Computed values

[GGA-PBEsol] cubic ordered Ta0.5Nb0.5V2 [F-43m, no. 216], on the lattice of TaNbCr4: average nearest-neighbor distance = 2.565 Å, mean distance between the vanadium site and the 6 closest atoms = 2.425 Å
[r²SCAN+D3(BJ)] orthorhombic Sn2MoTaS8 [Pmm2, no. 25], +1% biaxial strain in the (010) plane, other dimensions held: average nearest-neighbor distance = 2.478 Å, shortest center-to-vertex distance in the Ta coordination polyhedron = 2.469 Å, maximum distance from Ta to its first-shell neighbors = 2.481 Å
[r2SCAN meta-GGA] tetragonal AlIn2As3 [I-4m2, no. 119], -3% uniaxial strain along [110], other dimensions held: average nearest-neighbor distance = 2.530 Å, shortest center-to-vertex distance in the Al coordination polyhedron = 2.462 Å, maximum distance from Al to its first-shell neighbors = 2.462 Å
[GGA-PBE] orthorhombic ordered NiGe0.5Si0.5 [Pmc2_1, no. 26], +2.25% shear strain between [010] and [001]: average nearest-neighbor distance = 2.317 Å, shortest center-to-vertex distance in the Si coordination polyhedron = 2.276 Å, maximum distance from Si to its first-shell neighbors = 2.797 Å
[GGA-PBE] SnPbO2, isolated sheet, +4% biaxial strain in its plane: average nearest-neighbor distance = 2.331 Å, vertical distance between the top and bottom atoms = 2.268 Å, shortest center-to-vertex distance in the Sn coordination polyhedron = 2.319 Å, maximum distance from Sn to its first-shell neighbors = 2.319 Å
[GGA-PBEsol] monoclinic ordered PdNiGe0.5Si1.5 [Pm, no. 6], +3% biaxial strain in the (001) plane, other dimensions held: average nearest-neighbor distance = 2.386 Å, shortest center-to-vertex distance in the Ni coordination polyhedron = 2.391 Å, maximum distance from Ni to its first-shell neighbors = 2.928 Å
[GGA-PBEsol] orthorhombic Pd3Rb2Te4 [Fddd, no. 70], on the lattice of Rb2Pd3Se4: average nearest-neighbor distance = 2.815 Å, mean distance between the tellurium site and the 3 closest atoms = 2.604 Å
[GGA-PBEsol] trigonal Sr2GeMnO6 [P-3m1, no. 164], on the lattice of Sr2PbMnO6: average nearest-neighbor distance = 2.123 Å, mean distance between the germanium site and the 6 closest atoms = 2.021 Å
[GGA-PBEsol] monoclinic ordered Ge0.5Si0.5OS [C2, no. 5], +1.5% shear strain between [010] and [100]: average nearest-neighbor distance = 1.856 Å, shortest center-to-vertex distance in the Ge coordination polyhedron = 1.749 Å, maximum distance from Ge to its first-shell neighbors = 2.234 Å
[GGA-PBE] cubic TiBaO3 [Pm-3m, no. 221], on the lattice of BaSnO3: average nearest-neighbor distance = 2.261 Å, mean distance between the titanium site and the 6 closest atoms = 2.088 Å
[GGA-PBEsol] GeO2 [C2/c], +1% biaxial strain in the (001) plane, other dimensions held: average nearest-neighbor distance = 1.738 Å, shortest center-to-vertex distance in the O coordination polyhedron = 1.723 Å, maximum distance from O to its first-shell neighbors = 1.758 Å
[PBE+D3(BJ)] monoclinic VCl2 [C2/m, no. 12], +1.5% shear strain between [010] and [001]: average nearest-neighbor distance = 2.447 Å, shortest center-to-vertex distance in the Cl coordination polyhedron = 2.447 Å, maximum distance from Cl to its first-shell neighbors = 2.459 Å
[GGA-PBEsol] In3AlP2As2 [Cm], +4.5% biaxial strain in the (100) plane, other dimensions held: average nearest-neighbor distance = 2.554 Å, shortest center-to-vertex distance in the In coordination polyhedron = 2.598 Å, maximum distance from In to its first-shell neighbors = 2.708 Å
[DFT-LDA] marcasite FeS2 [Pnnm], +1.6% uniaxial strain along [001], other dimensions held: average nearest-neighbor distance = 2.184 Å, shortest center-to-vertex distance in the Fe coordination polyhedron = 2.184 Å, maximum distance from Fe to its first-shell neighbors = 2.214 Å
[rVV10] monoclinic CdSnSeTe [Pm, no. 6], on the lattice of SnGeSeTe: average nearest-neighbor distance = 2.871 Å, mean distance between the cadmium site and the 3 closest atoms = 2.870 Å
[GGA-PBE] cubic Ta [Im-3m, no. 229], +2% biaxial strain in the (001) plane, other dimensions held: average nearest-neighbor distance = 2.913 Å, shortest center-to-vertex distance in the Ta coordination polyhedron = 2.913 Å, maximum distance from Ta to its first-shell neighbors = 2.913 Å
[rev-vdW-DF2] WTi3Se3Te5 [P3m1], on the lattice of WMo3Se3Te5: average nearest-neighbor distance = 2.663 Å, mean distance between the titanium site and the 6 closest atoms = 2.659 Å
[GGA-PBE] PbV5Ge6 [P3m1], on the lattice of PbSi5Ge6 (remark: doubtful): average nearest-neighbor distance = 2.499 Å, mean distance between the vanadium site and the 4 closest atoms = 2.525 Å
[GGA-PBE] delta-MoN [P6_3mc, no. 186], +2% uniaxial strain along [0001], other dimensions held: average nearest-neighbor distance = 2.162 Å, shortest center-to-vertex distance in the Mo coordination polyhedron = 2.143 Å, maximum distance from Mo to its first-shell neighbors = 2.260 Å
[GGA-PBE] hexagonal ordered Mg0.5Cd0.5Se [P6_3mc, no. 186], on the lattice of MgZnSe2: average nearest-neighbor distance = 2.521 Å, mean distance between the cadmium site and the 4 closest atoms = 2.583 Å
[GGA-PBEsol] cubic ordered Ba0.25Ca0.75 [Fm-3m, no. 225], on the lattice of BaSr3: average nearest-neighbor distance = 4.105 Å, mean distance between the calcium site and the 8 closest atoms = 4.105 Å
[GGA-PBEsol] FeB-type TiSi, +1% uniaxial strain along [010], other dimensions held: average nearest-neighbor distance = 2.476 Å, shortest center-to-vertex distance in the Si coordination polyhedron = 2.403 Å, maximum distance from Si to its first-shell neighbors = 2.739 Å
[GGA-PBE] Sn2Si2Ge3C [Cm], +3% biaxial strain in the (100) plane, other dimensions held: average nearest-neighbor distance = 2.329 Å, shortest center-to-vertex distance in the C coordination polyhedron = 2.089 Å, maximum distance from C to its first-shell neighbors = 2.330 Å
[GGA-PBEsol] YCu4Al8 [I4/mmm], +3% biaxial strain in the (001) plane, other dimensions held: average nearest-neighbor distance = 2.663 Å, shortest center-to-vertex distance in the Y coordination polyhedron = 3.130 Å, maximum distance from Y to its first-shell neighbors = 3.425 Å